DFT results

Formula & Case & Theory & Remark & Rotationally averaged electronic polarisability in the static limit [Å^3] \\
\hline
gaseous Si(OMe)3(acac) & name: (acetylacetonato)trimethoxysilane & ωB97M-V without VV10//ωB97X-D3(BJ) & not checked against measurements & 21.1 \\